* Cd4SeS3 [P-43m, No. 215]: PBEsol+D3(BJ) extraordinary minus ordinary refractive index 0.000
* Li2ZrTeO6 [R3, No. 146], ε_biax = +0.8% in the (0001) plane: GGA-PBE (remark: doubtful) extraordinary minus ordinary refractive index 0.045
* MgBe2As2 [P-3m1, No. 164]: GGA-PBEsol (remark: doubtful: two programs disagree under PBEsol) extraordinary minus ordinary refractive index 0.041
* Cd3ZnSe4 [P-43m, No. 215], keeping the Cd3ZnS4 lattice: GGA-PBE extraordinary minus ordinary refractive index 0.000
* Th2N2Se [I4/mmm, No. 139]: GGA-PBEsol (remark: doubtful: two programs disagree under PBEsol) extraordinary minus ordinary refractive index -0.228
* rocksalt AgCl [Fm-3m, No. 225], ε_biax = +1% in the (001) plane: LDA (remark: doubtful) extraordinary minus ordinary refractive index 0.036
* half-Heusler HfPtGe: LDA extraordinary minus ordinary refractive index 0.000
* InAlO3 [P63/mmc, No. 194], at 4.5 GPa: GGA-PBEsol (remark: doubtful) extraordinary minus ordinary refractive index -0.053
* tetragonal BaTiO3, ε_biax = +0.75% in the (001) plane: GGA-PBEsol (remark: doubtful) extraordinary minus ordinary refractive index -0.105; vs expt.: unstrained BaTiO3 (P4mm): size of the birefringence = 0.064 (single crystal, at 600 nm)
* Sc2InN3 [P-3m1]: GGA-PBE (remark: doubtful) extraordinary minus ordinary refractive index -0.049
* MgTiO3 [P4mm, No. 99]: GGA-PBEsol (remark: doubtful: two programs disagree under PBEsol) extraordinary minus ordinary refractive index -0.065
* zincblende CdS [F-43m, No. 216], at 1 GPa: GGA-PBEsol extraordinary minus ordinary refractive index 0.000; vs expt.: CdS (P63mc) at ambient pressure: size of the birefringence = 0.03 (single crystal)